Crystal  Symmetry  System  Functional  Remark  Result
gaseous CoCp(chd)  -  name: (1,3-cyclohexadiene)(cyclopentadienyl)cobalt  binary-encounter-Bethe (BEB) theory on Hartree-Fock orbitals with an ωB97M-V threshold  not checked against measurements; its ionization threshold is unsure  electron-impact TICS at 8 eV 0.154 Å²; electron-impact TICS at 10 eV 0.890 Å²; electron-impact TICS at 12 eV 2.10 Å²; electron-impact TICS at 15 eV 4.43 Å²; electron-impact TICS at 20 eV 9.49 Å²; electron-impact TICS at 30 eV 17.5 Å²
regular Hf-O bond in the near-interface region of HfO2 on the In-terminated (001) surface of InAs  -  3.2 Å into the amorphous HfO2 from interface 1, the upper cation-terminated (001) face of InAs against HfO2, total charge 0, reaction: among the atoms of Hf-O + H2, a step that breaks In-O, In-O, O-Hf, O-Hf, Hf-O and H-H and forms In-O, In-H, O-Hf, O-H, O-Hf, Hf-O and Hf-O  RPBE  one path at one site in one model; a more direct path may be much lower; not checked against measurements  transition-state energy, E_TS, with the bare neutral site and H2 in the gas phase as the energy zero 1.44 eV
zinc-blende SiGe  F-43m  Sn on Ge's site next to a vacancy of Si, an ordered alloy, charge +1, spin 1/2, about Cs symmetry, nucleus: Si with 3 Ge at 2.39 to 2.44 Å and 1 Sn at 2.68 Å, 5.86 Å from the atom with the most spin  HSE06  sensitive to the k-mesh; the isotropic part lacks core polarization  A_iso(²⁹Si) -55.0 MHz; A_dip(²⁹Si) (A∥ = A_iso + 2A_dip) -9.07 MHz
bare monoclinic HfO2(001)  -  surface Hf atom (bonded to 5 O, and to F of the adsorbate; 0.9 Å below the adsorbate-free surface's top heavy atom) beside intact adsorbed WF6, coverage 0.95 per nm²  PBEsol ΔSCF on r2SCAN+rVV10 geometries  its lab check passed, but had no case like this; the surface is metastable, as it has a lower form; at best metastable, as a reacted form is lower; a bond of the surface opens; less sure for a transition metal in a compound  Hf 4f7/2 binding energy shift relative to the substrate peak 0.14 eV
Si(100)-(2×1) surface with all dimers doubly occupied by F (one per dimer atom)  -  one impact of a neutral 50 eV Ar atom, incidence angle 75° to the normal, impact parameters 1.24 Å (F, 1.5 Å above the top) and 0.74 Å (F, 1.5 Å above the top), 0 K, depth zero at the highest host atom, positive inward, negative outward  r2SCAN molecular dynamics  one trajectory, not a mean  total kinetic energy of the slab atoms after 0.8 fs 0.00 eV; total kinetic energy of the slab atoms after 5 fs 0.00 eV; total kinetic energy of the slab atoms after 9.2 fs 0.00 eV; total kinetic energy of the slab atoms after 13.4 fs 0.02 eV; total kinetic energy of the slab atoms after 17.6 fs 0.05 eV; total kinetic energy of the slab atoms after 21.8 fs 0.07 eV
surface reaction SiCH3* → CH3* + Si* on the Si-terminated Mo5Si3(110) surface  -  -  rev-vdW-DF2  this method missed its lab check; a much lower path may exist  activation barrier relative to the adsorbed reactant 1.45 eV
a-In-Ga-O (cation ratio In:Ga = 1:5)  -  Ga atom (bonded to 5 O at 1.84 to 2.10 Å), pristine, quenched model 6  LAK on r2SCAN geometries  such values missed their lab check; a learned potential made the glass  ⁷¹Ga QCC (C_Q) -14.5 MHz
palladium cluster (n = 6) on a bare TaN(100) substrate in the distorted cubic phase  -  most favorable adsorption geometry found, cluster unreacted with the surface  PBEsol  the same calculation in r2SCAN+rVV10 missed its lab check; rests on an intact structure that is metastable against reacting with the surface; a soft, vacancy-free slab, unlike the real crystal  energy gain per atom on clustering of isolated adatoms (positive if clustering is favorable) 0.60 eV; energy to remove one atom from the cluster as an isolated adatom 0.91 eV; E/atom above the bulk metal 0.50 eV; cluster binding energy per atom with respect to atoms in vacuum (> 0 if bound) 3.95 eV; energy required to break up into separate 4- and 2-atom clusters on the surface 1.13 eV; energy required to break up into separate 3- and 3-atom clusters on the surface 1.39 eV
a-Ga-Zn-O (cation ratio Ga:Zn = 5:1)  -  O atom (bonded to 2 Ga and 1 Zn at 1.86 to 2.02 Å), pristine, quenched model 5  r2SCAN with semicore states  such values missed their lab check; a learned potential made the glass; the sign means little, as η is near 1  NQCC C_Q for ¹⁷O -4.32 MHz
thermal atomic layer deposition of platinum on Pt(111) from platinum acetylacetonate (Pt(acac)2) and SiH4  -  doses: 10 Pa for 2 s then 100 Pa for 10 s, with 5 s purges, acac: acetylacetonate  a mean-field microkinetic model on RPBE//rev-vdW-DF2 (worse than guessing on published processes)  this model missed its lab check; the model has no sink for the precursor's carbon, so any that stays limits growth; saturation is unsure, as dense layers rebuild the surface; no growth of Pt, with solid Si favoured; that may be false, as this functional puts deposition too far uphill  net per-cycle Pt growth at 200 °C 0.00 atoms/nm²; net per-cycle Pt growth at 300 °C 0.00 atoms/nm²; net per-cycle Pt growth at 400 °C 0.00 atoms/nm²
amorphous SiO2 with 4.1 OH per nm²  -  reaction O-H* + O-Zr(NEt2)3* → (O)2Zr(NEt2)2* + HNEt2 (later ligand exchange; following O-H* + Zr(NEt2)4 → O-Zr(NEt2)3* + HNEt2; the grafted Zr is bonded to one O of the surface), 1.45 nm² cell  rev-vdW-DF2//r2SCAN+rVV10  not checked against measurements; may be largely strain; one patch of a glass that a learned potential made  energy of reaction including desorption of the gaseous product -0.10 eV; E_adsorbed products − E_reactants, before desorption -0.55 eV; energy required to desorb the gaseous product 0.44 eV
adsorbed CH2CH2I on Ru(0001) with preadsorbed CH2CHCHCH2 at 2.0 per nm²  -  1.02 nm² surface supercell  RPBE//rev-vdW-DF2  the same calculation in rev-vdW-DF2 missed its lab check on clean surfaces; an adsorbed state may be short-lived  formation energy referenced to gas-phase CH4, HI and H2 2.23 eV
wurtzite AlN  P63mc  Sc on Al's site next to interstitial N, charge 0, spin 1/2, about Cs symmetry, nucleus: N with 4 Al at 1.87 to 1.90 Å, 2.74 Å from the atom with the most spin, mean of 2 alike  r2SCAN on HSE06 geometries  in a test radical the isotropic part was over 25% off the all-electron value  isotropic ¹⁴N hfcc 10.1 MHz; ¹⁴N dipolar HFCC A_dip (A∥ = A_iso + 2A_dip) 2.22 MHz
Ti3SiC2  P63/mmc  tin hopping between interstitial positions  PBEsol on r2SCAN geometries  not checked against measurements  E_m in the (001) plane 1.41 eV; formation energy of the highest transition state for Sn migration, referenced to bulk Sn 2.88 eV
GaAs  -  W_Ga center, lowest-energy configuration for each charge state  HSE06  the spin is unsure  ΔE_f (q = 0) at a hydrostatic volume change ΔV/V_0 = -1.5% 21 meV; ΔE_f (q = 0) at a hydrostatic volume change ΔV/V_0 = +1.5% -19 meV; change in defect formation energy at -2% biaxial strain in the (001) plane, most favorable orientation, charge state 0 -7 meV; change in defect formation energy at +2% biaxial strain in the (001) plane, most favorable orientation, charge state 0 -59 meV; formation enthalpy change of the defect in charge state 0 with uniaxial loading along [110] to -1% strain, preferred orientation -1 meV; formation enthalpy change of the defect in charge state 0 with uniaxial loading along [110] to +1% strain, preferred orientation -13 meV
O(2×1)/Mo(110) with threefold-hollow adsorption at θ_O = 0.5  -  surface Mo atom (bonded to 2 O and 10 Mo, and to O of the adsorbate; 1.0 Å below the adsorbate-free surface's top heavy atom) beside reacted Hf(OtBu)4 (split into C12H27HfO3 (on O) and C4H9O (on Mo)), at a coverage of 0.55/nm²  r2SCAN+rVV10  other products may be lower  Mo-O bond length (min) 2.06 angstrom; largest bond length d(Mo–O) 2.09 angstrom; minimum Mo–Mo bond length 2.57 angstrom; longest Mo–Mo bond length 3.25 angstrom; surface–adsorbate Mo–O bond length 2.13 angstrom
vapor-phase protonolysis of Nb(N(CH3)2)5 with N2H4, yielding Nb(N(CH3)2)4(NH2NH) + HN(CH3)2  -  -  ωB97X-D3(BJ)  -  entropy of reaction at 298 K and 1 bar 12.1 J/(mol K); change in zero-point energy on reaction 0.5 kJ mol⁻¹
cubic Dy2O3  -  Ta_i center  DD-RSH-CAM  this charge state isn't settled  Ta–O nearest-neighbour bond length for charge -3 2.25 angstrom
gas-phase proton-transfer reaction Ir(OH)3F3 + H2O → Ir(OH)4F2 + HF  -  -  CCSD(T)//ωB97X-D3(BJ)  the same calculation in ωB97M-V missed its lab check on transition metals' reaction enthalpies; strong spin-orbit coupling is left out  molar reaction enthalpy Δ_rH at T = 298 K -5.7 kJ mol⁻¹
paratellurite (TeO2)  -  Ir_Te center  HSE06  a further charge may be stable; the carriers may be the host's own; a charge may not be stable  lowest stable charge state -5 e
Ruddlesden-Popper Ba5Zr4O13  -  stress-free, space group Ccce, the ideal Ruddlesden-Popper cell's axes a ≤ b  r2SCAN+rVV10  this method missed its lab check; its symmetry isn't settled  soft phonon frequency for polarization along a 110 cm^-1; soft TO mode frequency for E ∥ b 110 cm^-1; c-axis soft-mode frequency 127 cm^-1; proportion of the ionic dielectric response along a arising from the soft phonon 0.28; soft-mode fraction of the ionic dielectric constant along b 0.28; fraction of the c-axis ionic permittivity due to the soft mode 0.39
zircon-type HfSiO4  -  substitutional vanadium on the hafnium site, N↑ − N↓ equivalent to 2 μB at q = -1 and 3 μB at q = -2  HISS  such values missed their lab check  lattice relaxation energy in charge state -1, starting from the relaxed structure of charge state -2 1.24 eV; electron–phonon coupling strength (Huang–Rhys factor) in charge state -1, from the geometry of charge state -2 26; effective mode energy in charge state -1, one-dimensional -1/-2 configuration coordinate 41 meV; lattice relaxation energy in charge state -2, starting from the relaxed structure of charge state -1 1.40 eV; electron–phonon coupling strength (Huang–Rhys factor) in charge state -2, from the geometry of charge state -1 32; effective mode energy in charge state -2, one-dimensional -1/-2 configuration coordinate 38 meV
sublimation 1/2 In2(C12H26N2O2)2(Me)2(s) → InC13H29N2O2(g) (C12H26N2O2 has SMILES CN(C)CCN(CC(C)(C)[O-])CC(C)(C)[O-])  -  molecular crystal, space group P21/c, Z = 2 in the primitive cell, hypothetical structure based on the Al analogue  PBE0-D4//rev-vdW-DF2  the same calculation in rev-vdW-DF2 missed its lab check on differences between like compounds  energy of sublimation in the static-lattice approximation 141.5 kJ mol⁻¹; enthalpy of sublimation at 298 K, estimated as the static sublimation energy minus 2RT 136.6 kJ mol⁻¹
AlAs  F-43m  Al vacancy at the Al-core 90° Shockley partial, Burgers vector 1/6⟨112⟩, line along ⟨110⟩, glide plane (111), core structure: glide set, with the double-period reconstruction, one defect per 16.1 Å of line  HSE06 on r2SCAN geometries  not checked against measurements  ground-state charge of the core-segregated defect with E_F at the middle of the band gap 1 e; equilibrium charge state q in the bulk for E_F = E_VBM + E_g/2 -2 e; charge transition level ε(+3/+1) in the bulk, relative to the VBM 0.50 eV; charge transition level ε(+1/-1) in the bulk, relative to the VBM 0.79 eV; charge transition level ε(-1/-2) in the bulk, relative to the VBM 1.03 eV; charge transition level ε(-2/-3) in the bulk, relative to the VBM 1.37 eV
an extra Mo atom in amorphous TeO2  -  Fermi level at mid-gap  HSE06 on r2SCAN geometries  not checked against measurements; a learned potential made the glass; no lower charge was tried  most stable charge state 3 e
BN  F-43m  Zn on B's site, net spin 1 μB at charge 0 and 0 μB at charge -1  DD-r2SCAN  such barriers missed their lab check, and real ones can be far lower  Marcus activation energy for hole capture by the defect in charge state -1 0.35 eV
a-Si3N4 with 4.3 NH2 sites/nm² and 4.3 NH sites/nm²  -  band of the Hf-N stretch of N bonded to two C and Hf (mixed with the torsion of CH3 bonded to N; one mode per cell) at the reacting site after the step N-H* + Hf(NMe2)4 → N-Hf(NMe2)3* + HNMe2, 1.2 nm² supercell  PBEsol  such values missed their lab check in r2SCAN+rVV10; one small patch, and a learned potential made the glass; the product may have lower forms; less sure, as it couples to atoms that were held  harmonic normal-mode frequency 286 cm^-1
Y2Si2O7 (amorphous)  -  one triplet O2 molecule, at one cell's bottleneck, in a ring of 2 Y, 4 Si and 6 O atoms, centred 1.34 Å from the nearest atom of the undisturbed glass, closest contact O to O 2.39 Å  r2SCAN on r2SCAN+rVV10 geometries  not checked against measurements; a learned potential made the glass; bonds of the glass change; the search can miss sites where the gas takes an electron or reacts; a lower path may be missing  activation energy of permeability (peak of the lowest-barrier path across the glass, gas-phase reference) 2.66 eV; diffusion barrier (highest point on the lowest-barrier path through the glass, relative to the lowest-energy site) 2.21 eV
product complex of the gas-phase ligand exchange Mo(N(CH3)2)4 + Al(CH3)3 → Mo(N(CH3)2)3(CH3) + Al(N(CH3)2)(CH3)2  -  spin singlet  PBE0-D3(BJ)//ωB97X-D3(BJ) (ωB97X-V for some structures)  not checked against measurements; spin-contaminated  enthalpy change from the free reactants at 298 K -95.0 kJ mol⁻¹
Pt(111)/Pca2_1-Hf0.5Zr0.5O2(111)/Pt(111) junction in short circuit  -  6 cation planes thick, ordered alloy, fcc Pt strained to fit the film, abrupt single-domain model, polarization counted from cubic fluorite, with 1 O removed for each outermost cation at its top interface, polarized away from the top interface  PBEsol on r2SCAN+rVV10 geometries  not checked against measurements; an electrode reconstructed in the reference capacitor; includes any change in the interface's reconstruction  relative formation energy ΔE_f (stoichiometric interface as zero, O2 reservoir at 0 K, uncorrected) 2.83 eV per O removed
rock salt-type AlN:Sr,Si (8.33% Sr, 8.33% Si, relative to all cations)  -  0 GPa, Al40Sr4Si4N48 quasirandom supercell, single configuration  LDA  not checked against measurements  a-axis lattice parameter 4.138 angstrom
reaction Ru(acac)2(CO)2* → Ru(CH3C(O)CC(CH3)O)(acac)(CO)2* + H* on Al-terminated RuAl(100) precovered with 4.3 C2H5 per nm²  -  1.61 nm² cell, acac: acetylacetonate  optB88-vdW//rev-vdW-DF2  the same calculation in rev-vdW-DF2 missed its lab check on clean surfaces' barriers; it binds differently on the clean surface  E_TS(covered) − E_TS(clean), both relative to the gas phase 1.87 eV